Simulation summary

Crystal & Space group & Method & Result \\
\hline
ThIrIn₅ & P4/mmm, No. 123 & isotropic Eliashberg theory in PBEsol & isotropic Eliashberg T_c 0.1 K \\
K₆HfTi₂O₉ & Amm2, No. 38 & DFT-r2SCAN & enthalpy of formation -2.67 eV/atom \\
PmTeCl & P4/nmm, No. 129 & r²SCAN+rVV10 & volume 26.6 Å^3/atom \\
Ba₂OTe & P4/nmm, No. 129 & r²SCAN+rVV10 with independent particles and HSE06's gap & electronic contribution to the relative permittivity at the independent-particle level 4.87; spread in the absorption edge across light polarizations 0.85 eV; theoretical maximum solar cell efficiency for a film 500 nm thick 6.0 %; abs. coeff. (589 nm) 0.00 per μm \\